With PET-MAD-S 1.6 (machine-learned potential), we obtain for Pb5GeTe6 (space group C2/m) a lowest optical phonon at the zone centre (negative if imaginary) of -64.43 cm⁻¹.
With PET-OMat-S (machine-learned potential), we obtain for L10 VPt a lowest optical phonon at the zone centre (negative if imaginary) of 166.8 cm⁻¹.
Calculations on NbWS<sub>2</sub>Te<sub>2</sub> (space group #187) with rVV10 yield a lowest optical phonon at the zone centre (negative if imaginary) of 25.31 cm⁻¹.
Calculations on HgMn<sub>3</sub>STe<sub>3</sub> (space group #38) (on the lattice of HgZn3STe3) with PBEsol yield a lowest optical phonon at the zone centre (negative if imaginary) of 17.25 cm⁻¹.
With PBEsol, we obtain for In2Ga2PAs3 (space group R3m) (+1% biaxial strain in the (10-10) plane) a lowest optical phonon at the zone centre (negative if imaginary) of 37.65 cm⁻¹.
Calculations on RbK2ScCl6 (space group R-3) (+1.5% uniaxial strain along [11-20]) with r²SCAN+D3(BJ) yield a lowest optical phonon at the zone centre (negative if imaginary) of 59.75 cm⁻¹, a mean electronic relative permittivity of 2.483 and a long-wavelength refractive index (mean over directions) of 1.576.
With r2SCAN, we obtain for B3AlN2As2 (space group Cm) a lowest optical phonon at the zone centre (negative if imaginary) of -313.2 cm⁻¹.
Calculations on V<sub>9</sub>Ti<sub>2</sub>Re (space group #65) (+3% biaxial strain in the (010) plane) with PET-OMat-S (machine-learned potential) yield a lowest optical phonon at the zone centre (negative if imaginary) of 121.9 cm⁻¹.
Calculations on Na3CuCl4 (space group I-42m) with r2SCAN yield a lowest optical phonon at the zone centre (negative if imaginary) of 58.03 cm⁻¹, a mean electronic relative permittivity of 2.423 and a long-wavelength refractive index (mean over directions) of 1.557.
Calculations on CdI2-type silicon disulfide (-0.5% uniaxial strain along [11-20]) with HSE06+D3 yield a lowest optical phonon at the zone centre (negative if imaginary) of 241.8 cm⁻¹.
With PBEsol, we obtain for InGaAl4P2As4 (space group Cm) (+1% biaxial strain in the (100) plane) a lowest optical phonon at the zone centre (negative if imaginary) of 64.81 cm⁻¹, a mean electronic relative permittivity of 10.26 and a long-wavelength refractive index (mean over directions) of 3.203.
Calculations on Rb<sub>4</sub>AgH<sub>5</sub> (space group #166) (on the lattice of Rb4KH5) with r2SCAN yield a lowest optical phonon at the zone centre (negative if imaginary) of -498.3 cm⁻¹, a mean electronic relative permittivity of 3.625 and a long-wavelength refractive index (mean over directions) of 1.904.